| crystal | space group | case | method | remark | result | measured |
|---|---|---|---|---|---|---|
| Pb₄SO₇ | R3 | - | HSE06 | doubtful: it includes the strain energy of another functional's geometry | formation energy -0.52 eV per atom | Pb4SO7 (phase not stated): formation enthalpy = -403 kcal/mol, or -1.46 eV/atom (298 K) |
| Cd₃SeTe₂ | P3̄m1 | - | PBEsol | - | elastic Debye temperature 208.2 K | - |
| CS2 | Cmce | at 0.5 GPa | HSE06+D3 | - | volume 26.7 Å³ per atom | - |
| Ti₅Se₃S | Cm | - | r2SCAN | - | volume 17.8 Å³ per atom | - |
| Hg3Mg4S3Te4 | R3m | - | r2SCAN | - | volume 29.7 Å³ per atom | - |
| NiTeMoO₆ | P2₁2₁2 | - | rVV10 | not the ground state | calculated band gap 1.28 eV | - |
| monoclinic benzene (C₆H₆) | P2₁/c | - | HSE06+D3 | - | mean electron effective mass 1.42 electron masses | - |
| IrRh₆Cd | P4/mmm | on the lattice of IrRh6Zn | HSE06 | - | calculated band gap 0.00 eV | - |